Computed values

When Tl₂TaNbO₂Br₈ (P1, no. 1) is calculated with DFT (LDA) (remark: doubtful: it includes the strain energy of another functional's geometry), the enthalpy of formation is -1.63 eV/atom.

When In replacing Zn (InZn) in Y₂Ni₃ZnGe₄ (P4̄m2, no. 115) (sublattice concentration 1/4) is calculated with DFT-PBEsol, the N(E) within ~0.4 eV of EF is 0.395 states/eV per atom.